First-principles data

SrSnS3 (Pnma, #62), In_Sn, 1 out of 8; PBE (remark: doubtful); M_tot per cell 0.189 μ_B; largest atomic spin magnetic moment 0.055 μ_B
Al5InAs4Sb2 (C222, #21); PBEsol; CBM effective mass 0.11 m₀
Cd3ZnSe2S2 (Pmm2); revTPSS (remark: doubtful: it includes the strain energy of another functional's geometry); ΔE_f -0.57 eV per atom
Nb2STe3, 2D sheet; r2SCAN+rVV10 (remark: doubtful); WF 5.14 eV
SnC7 (P-43m, #215), Sb_Sn, 1 out of 4; LDA (remark: doubtful: the cell isn't fully relaxed); substitution energy 2.17 eV
HfTa2C3 (I4/mmm, #139), Zr_Hf, 1 out of 5; r²SCAN; electronic density of states near the Fermi level (within about 0.4 eV) 0.279 states/eV per atom
α-cristobalite silica(100) surface (P4_12_12, #92), film thickness 7.6 Å; PBE0@PBE; electron affinity χ 1.52 eV; vs lab value: SiO2 (phase not stated): electron affinity 0.9 eV
CrMoN2 (P3m1, #156); LDA (remark: doubtful: it includes the strain energy of another functional's geometry); ΔE_f -0.84 eV per atom